Calculated properties

- cobalt at a Σ5 (001) twist grain boundary in face-centered cubic iridium, substitutional (Ir replaced), solute loading 1.35 atoms per nm²: LDA + Landauer transport (remark: the same calculation in r2SCAN missed its lab check on pure metals' clean boundaries; what a magnetic solute adds depends strongly on the functional; the functionals differ on the solute's moment; may not be converged) additional specific resistance due to the solute 0.014 fΩ m², Sharvin-corrected specific resistance 0.612 fΩ m², average electron reflection coefficient 55.6 %, areal Landauer conductance 0.9096 ×10¹⁵ S/m²
- amorphous oxide with a metal composition of In:Ga:Zn = 1:1:4, O atom (bonded to 2 In and 2 Zn; 3.41 Å from the defect) (the higher in coupling of 2 such) at an O vacancy (charge +2; the missing O was bonded to 1 In, 1 Ga and 2 Zn; nearest metals Zn at 2.6 Å, In at 2.6 Å, Ga at 2.7 Å, Zn at 2.8 Å and Ga at 3.2 Å): HSE06 on r²SCAN geometries (remark: such values missed their lab check; a learned potential made the glass) C_Q (e²qQ/h) of ¹⁷O 3.73 MHz
- amorphous In-Ga oxide (In:Ga = 3:1), In atom (neighbours O at 2.08, 2.09, 2.10, 2.14 and 2.20 Å; nearest metal In at 3.16 Å; 4.67 Å from the defect) at an O vacancy (charge +1; the missing O was bonded to 2 In and 1 Ga; nearest metals Ga at 1.7 Å, In at 2.3 Å, In at 2.4 Å, In at 3.1 Å and Ga at 3.5 Å): HSE06 on r²SCAN geometries (remark: a learned potential made the glass; this form is never the stable one in HSE06) atomic s spin population ρ_s in the PAW sphere 0.002 electrons, p-electron spin moment of the atom within its PAW sphere 0.001 electrons, local d spin magnetization in the PAW sphere 0.001 electrons
- fluorinated m-ZrO2(-111), F areal density 18.0 × 10¹⁴ cm⁻², reaction Zr* + CH3CN(g) → Zr(CH3CN)* at a top Zr atom (originally bonded to 6 F; already out on the surface, 6.4 Å from its lattice site), with surface reconstruction, 1.33 nm² surface cell: HSE06-D3(BJ)//r²SCAN+rVV10 (remark: not checked against measurements; includes a rearrangement of the surface; the surface has many rebuilt forms, and lower ones may exist; the surface is metastable, as it has a lower form) ligand uptake energy (negative = exothermic) -1.42 eV
- amorphous In-Ga oxide (In:Ga = 1:2), In atom (bonded to 5 O and 1 H; to 6 O without the defect; 2.01 Å from the defect) at an O vacancy holding one H (charge +1; as H on metal; the missing O was bonded to 1 In and 2 Ga; nearest metals Ga at 1.9 Å, In at 2.3 Å, Ga at 2.5 Å, Ga at 2.8 Å and Ga at 3.5 Å): LAK on r²SCAN geometries (remark: such values missed their lab check, which had only other elements; a learned potential made the glass) ¹¹⁵In NMR quadrupolar coupling parameter C_Q -180 MHz
- the reaction O3* → O2* + O* on Rh(111) precovered with 9.9 CO per nm², 1.01 nm² cell: RPBE//rev-vdW-DF2 (remark: it may split as it lands) energy barrier for the surface reaction from the adsorbed initial state 0.01 eV
- La:ZrO2 in the antipolar Pbca phase, 12.5 cation% La, with compensating V_O on 3.12% of O sites, 0% biaxial strain relative to the polar phase's (001) plane, lowest-energy orientation for this phase, one Zr28La4O62 SQS cell: r²SCAN+rVV10 volume per cation 35.13 Å3, mean biaxial stress (tension positive) 0.8 GPa
- reaction Ru(hfac)2(CO)2* + O* → Ru(hfac)(CO)2* + CF3C(O)2CHC(CF3)O* on Ru(0001) precovered with 5.0 O per nm², 1.59 nm² cell, hfac: hexafluoroacetylacetonate: rev-vdW-DF2 (remark: this method missed its lab check on clean surfaces' barriers; only an estimate, as no saddle converged) reaction barrier referenced to the separately adsorbed reactants 2.32 eV
- beta-Si3N4 (P63/m), Al on Si's site next to a vacancy of N, on the N site with 3 Si neighbours at a mean 1.73 Å, net spin 0 μB at charge 0 and 1 μB at charge -1: r²SCAN configuration-coordinate difference ΔQ between the q = 0 and q = -1 equilibrium geometries 2.48 amu^½ Å, max. atomic displacement, 0/-1 0.31 Å
- sapphire (aluminium oxide), Be_Al, charge +2, spin 3/2, about C3 symmetry, nucleus: O with 3 Al at 1.89 to 2.00 Å, with the most spin, mean of 3 alike: r²SCAN on HSE06 geometries (remark: in a test radical the isotropic part was over 25% off the all-electron value) isotropic ¹⁷O hyperfine constant A_iso -30.5 MHz, anisotropic ¹⁷O hyperfine coupling constant b (A∥ = a + 2b) -35.2 MHz
- otherwise H-covered Si(110), band of the rock of GeH2 bonded to Ge and Si (mixed with the rock of GeH3 bonded to Ge; one mode per cell) at the reacting site after the step Ge2H6(g) → Ge2H5* + H* (at two bonded surface atoms (bare Si and bare Si)), 1.3 nm² cell: r²SCAN+rVV10 (remark: not checked against measurements; the product may have lower forms; less sure, as it couples to atoms that were held) infrared intensity I_⊥ (per cell, field perpendicular to the surface plane) 0.0 km/mol
- amorphous indium-gallium oxide (2:1 In:Ga), O atom (of a hydroxyl; neighbours In at 2.09 Å (which has 5 O), In at 2.12 Å (6 O); H at 0.981 Å; 0.98 Å from the defect) at an O vacancy holding two H (charge +2; as one H on metal and a hydroxyl; the missing O was bonded to 2 In and 2 Ga; nearest metals Ga at 1.9 Å, In at 2.2 Å, In at 2.3 Å, Ga at 3.3 Å and Ga at 3.5 Å): HSE06 on r²SCAN geometries (remark: such values missed their lab check; a learned potential made the glass; the sign means little, as η is near 1) C_Q (e²qQ/h) of ¹⁷O 6.44 MHz, EFG asymmetry parameter η 0.81
- zincblende gallium(III) phosphide, vanadium-on-Ga substitution, total spin moment of 2 μB in the 0 charge state and 3 μB in the -1 charge state: DD-r²SCAN (remark: such barriers missed their lab check, and real ones can be far lower) Marcus-theory energy barrier to electron capture, initial charge 0 0.36 eV
- bixbyite In2O3 (Ia-3), Os on In's site, charge +3, spin 1, on the In site with 6 O at a mean 2.19 Å, about C2 symmetry, nucleus: In with 6 O at 2.10 to 2.34 Å, 3.41 Å from the atom with the most spin, mean of 2 alike: DD-PBE0 on HSE06 geometries (remark: the isotropic part lacks core polarization) isotropic hyperfine coupling constant a_iso for ¹¹⁵In 48.8 MHz, axial component of the ¹¹⁵In hyperfine tensor, (A∥ − a_iso)/2 3.70 MHz
- bcc Mo Σ13 (431)[-111] symmetric tilt grain boundary containing Ni, replacing Mo at the most open boundary site, coverage of one solute atom per 1.01 nm²: r²SCAN (remark: this method missed its lab check) impurity segregation energy with respect to the substitutional position in bulk Mo (negative = attractive) -0.04 eV
- CuZn (Pm-3m), in tension along [111], other stresses relaxed: r²SCAN (remark: past the first instability in r2SCAN) energy relative to the unstrained structure at 20% tensile strain 178.8 meV per atom
- zinc telluride (ZnTe) (F-43m), H_i-Cl_Te complex, charge 0, C2v symmetry, local vibrational mode: the 4th highest of 4: r²SCAN wave number within the harmonic approximation 222 cm^-1, harmonic vibrational wavenumber of the ³⁷Cl-labelled defect (³⁷Cl for ³⁵Cl on the defect's own Cl) 218 cm^-1
- amorphous Si2N2O with 1.7 NH2, 3.4 OH and 3.4 NH per nm², etch step (*N)(*O)2Si(NH2) + HF(g) → (*N)(*O)SiF(NH2) + *OH (HF breaking the Si-O back bond, with a neighbouring group of the surface as the proton's relay), at the Si that starts bonded to O at 1.63, O at 1.64, N at 1.71 and N at 1.72 Å, whose 1.63 Å bond breaks, 1.18 nm² cell: HSE06-D3(BJ)//r²SCAN+rVV10 (remark: its edge-sharing tetrahedra may be unusually reactive; one patch of a glass that a learned potential made; one site of one small amorphous model; the surface is metastable, as it has a lower form) calculated electronic band gap of the product-adsorbed thin slab, with surface states included 5.14 eV
- dissociative electron capture by gaseous SbCl2(NiPr2) to form the SbCl2⁻ anion and neutral NiPr2: r²SCAN-D4//ωB97X-D3(BJ) (remark: not checked against measurements; a ground state's spin is unsure) reaction threshold energy from thermochemistry at 0 K 0.43 eV
- a-SiOCN containing 11 at.% H (Si40O40N18C10H14 cell), reaction Si-C + CH3OH → Si-OCH3 + H-C of one molecule with one Si-C bond, for a single site chosen for its low-energy transition state, bond length 1.91 Å, the Si under attack bound to 1 O and 3 C and the departing C to 4 Si, Si–C–Si angles to the bond 106°, 107° and 122°: rev-vdW-DF2 on r²SCAN+rVV10 geometries (remark: not checked against measurements; the glass is a bond-switching model) insertion energy of the intact molecule from the gas phase to a site beside the bond in the empty glass -0.54 eV
- (001) SnF4, reaction Sn(NH2)2* + 2 F* → Sn vacancy + SnF2(NH2)2(g) at a top Sn atom (originally bonded to 6 F), 1.65 nm² supercell: r²SCAN+rVV10 (remark: not checked against measurements) energy to desorb the etch product 5.15 eV
- gas-phase conversion of SiHCl2NH2 to SiHCl(NH2)2 via protonolysis by NH3 with release of HCl: r²SCAN-D4//ωB97X-D3(BJ) molar reaction enthalpy Δ_rH at T = 298 K 27.2 kJ mol⁻¹
- gaseous WOCl4(thf), name: tetrachlorooxo(tetrahydrofuran)tungsten: G0W0@ωB97X-D3(BJ)//ωB97X-D3(BJ) (remark: not checked against measurements) binding energy of occupied level 1, counted from the highest, with levels of like energy grouped 10.6 eV, binding energy of occupied level 2, counted from the highest, with levels of like energy grouped 11.0 eV, binding energy of occupied level 3, counted from the highest, with levels of like energy grouped 11.3 eV, binding energy of occupied level 4, counted from the highest, with levels of like energy grouped 11.4 eV, binding energy of occupied level 5, counted from the highest, with levels of like energy grouped 11.9 eV, binding energy of occupied level 6, counted from the highest, with levels of like energy grouped 12.8 eV
- amorphous In-Zn oxide (In:Zn = 1:2), O atom (bonded to 1 In and 3 Zn; 3.14 Å from the defect) at interstitial H (charge -1; as H on metal; nearest metals Zn at 1.6 Å, Zn at 1.7 Å, Zn at 3.2 Å, Zn at 3.2 Å and Zn at 3.2 Å): LAK on r²SCAN geometries (remark: such values missed their lab check; a learned potential made the glass; usually not the lowest form at this charge) C_Q (e²qQ/h) of ¹⁷O -1.74 MHz
- nickel disilicide (NiSi2) (Fm-3m), H_i migration, quantum tunnelling not included: r²SCAN+rVV10 + harmonic transition-state theory on rescaled r²SCAN geometries and vibrations (remark: not checked against measurements; most of the impurity would be trapped at vacancies, so a measured diffusivity would be lower; reaching this path from the most stable site may cost more) log10 diffusivity (m²/s, T = 100 °C) -9.7, log10 diffusivity (m²/s, T = 400 °C) -8.1, log10 diffusivity (m²/s, T = 800 °C) -7.7, apparent activation energy of the diffusion coefficient at 400 °C 0.22 eV, log10 of the diffusion pre-exponential factor D_0 (m²/s) at 400 °C -6.5
- breaking of the Hf-O bond in a cluster model of HfO2, Hf(OH)3-OHf(OH)3, on reaction with H3PO4 in the aqueous phase, microsolvated by 2 extra waters, 1 mol/L etchant, metal binds the entering ligand first: LC-ωPBE-D3(BJ)/SMD//B3LYP-D4 (remark: this method missed its lab check; in ωB97M-V/SMD it lies below a neighboring minimum, so is no barrier from that side; includes the metal's uptake of water; the metal may hold too few waters; forms with a further bridge, which can be much lower, were left out) ΔG‡(TS2, H transfer) measured from the separated reactants at 25 °C -88.0 kJ mol⁻¹, relative Gibbs energy of TS4 (Hf-O bond forming, 25 °C, separated reactants = 0) -138.7 kJ mol⁻¹
- N on O's site near the interface of amorphous Al2O3 on amorphous In3GaZn2O8, 6.9 Å into the amorphous In3GaZn2O8 from interface 1: r²SCAN (remark: one site in one model; the glass itself may hold the carrier; includes a wider rearrangement of the stack; the same calculation in HSE06 missed its lab check) (+5/+3) charge transition level above the a-In3GaZn2O8 VBM 0.63 eV, (+3/-1) charge transition level above the a-In3GaZn2O8 VBM 0.80 eV
- bare MgO(100), one impact of a neutral 25 eV H atom, incident along the normal, on a line that passes 1.09 Å from O at the top and 1.11 Å from Mg at the top, slab at 0 K, depths below the host's highest atom, negative above it: r²SCAN molecular dynamics (remark: one trajectory, not a mean) potential energy change at 5.8 fs 2.46 eV, potential energy change at 6.7 fs 5.62 eV, potential energy change at 13.2 fs 2.68 eV, potential energy change at 18.4 fs 16.90 eV, potential energy change at 20.2 fs 4.19 eV, potential energy change at 27.8 fs 5.22 eV
- alpha-quartz silicon dioxide (P3_221), V_O-C_O complex, total spin moment of 1 μB in the -1 charge state and 0 μB in the -2 charge state: HSE (remark: such values missed their lab check) luminescence band width at 0 K for capture of a hole by the defect with charge -2 0.73 eV
- complex of Ta(CH3)3Cl2 with atomic hydrogen that precedes the gas-phase abstraction yielding Ta(CH2)(CH3)2Cl2 and H2, multiplicity: doublet: ωB97X-D3(BJ) distance between the C and H atoms whose bond is broken in the reaction 1.10 Å, C-H MBO (bond broken on reaction) 0.93, interatomic distance for the H-H bond made in the reaction 3.25 Å, H–H Mayer bond order (bond formed in the reaction) 0.00
- atomic Cl adsorbed on Si-terminated PtSi(011) (axes b < a < c) precovered with 17.7 Pt per nm², 1.58 nm² cell: RPBE//rev-vdW-DF2 (remark: the same calculation in rev-vdW-DF2 missed its lab check on clean surfaces) adsorption energy, with more negative values meaning stronger binding -2.62 eV, adsorption energy difference from the bare surface (positive if weaker) 0.86 eV
- reaction Ti(cyclo[CCHCHCHCH])(N(CH3)2)3* → Ti(N(CH3)2)3* + cyclo[CCHCHCHCH]* on Si/Ti-terminated C54-TiSi2(131) (axes a < b < c): harmonic transition-state theory on RPBE//rev-vdW-DF2 (remark: the barrier may be too low, as DFT didn't follow the whole path) 300 °C reverse rate constant per site at unit coverages, log10(k/s⁻¹) -9.6